Computed values

When CaGeTe2 (space group Pm) is calculated with r2SCAN + SOC, the spin splitting of the valence band is 210 meV, the valence-band spin-splitting strength αv is 1.9 eV Å and the conduction band spin-splitting energy is 100 meV. When C10H10N4O2 (space group C2/c) is calculated with r2SCAN+rVV10, the hole effective mass at 6° from the c axis is 13 m_0. When Mg2ZrPt5 (space group I4/mmm) is calculated with DFT-r2SCAN, the plasma frequency ωp is 4.22 eV, the RMS Fermi velocity is 5.78 ×10⁵ m/s, the ρ0λ product is 16.9 ×10⁻¹⁶ Ω m², the lowest plasma frequency ωp is 4.05 eV, the maximum Drude plasma frequency is 4.31 eV and the ρ0λ along the best axis is 16.1 ×10⁻¹⁶ Ω m². We ran DFT-r2SCAN on Cu10Zn4FeGe5S20 (space group C2) and found that its ΔE_hull is 4 meV per atom, its cohesive energy per atom is 3.74 eV/atom and its mass per unit volume is 4.39 g/cm³. We ran DFT-r2SCAN on W3Cr13 (space group Amm2) and found that its ΔEf is 0.11 eV/atom. We ran DFT-r2SCAN on ZrMn6Al6 (space group Imm2) and found that its electric field gradient (EFG) Vzz at zirconium nuclei is 2.57 ×10²¹ V/m², its (Vxx − Vyy)/Vzz at the Zr site is 0.27, its magnitude of e²qQ/h at the Zr site is 10.9 MHz and its Zr NQR frequency ν_NQR (highest line) is 3.23 MHz. When Nd10S19 (space group P42/n) is calculated with DFT-r2SCAN (remark: 4f levels left out), the ΔE_hull is 0.0 meV per atom and the mass per unit volume is 5.22 g/cm³. When Rb2HfBr2F4 (space group I4/mmm) is calculated with r2SCAN+rVV10, the mean atoms-in-molecules (AIM) basin volume for Rb is 27.5 Å³, the mean atoms-in-molecules (AIM) basin volume for Hf is 10.6 Å³, the mean atoms-in-molecules (AIM) basin volume for Br is 44.4 Å³ and the mean atoms-in-molecules (AIM) basin volume for F is 17.8 Å³.